First-principles data

Cu solute atom at the [1-10]-axis Σ3 symmetric tilt CSL boundary on the (111) plane of bcc Ta, on the Ta site under the strongest compression, 1 solute/0.76 nm²
functional: r2SCAN
remark: this method missed its lab check
segregation energy relative to a substitutional site in bulk Ta (negative = favorable segregation): -1.36 eV